First-principles data

With optPBE-vdW, we obtain for Hf₂MnAu₉ in #123 a calculated energy gap of 0.00 eV.

With PBE0, we obtain for RbTaI₆ in #12 a calculated energy gap of 2.23 eV.

Calculations on HfZr₃Co₄Pt₄In₄ in #215 (ferromagnetic alignment) with HISS yield a calculated energy gap of 0.00 eV.

Calculations on C6H4IN3 in Fdd2 with rVV10 yield a calculated energy gap of 2.69 eV.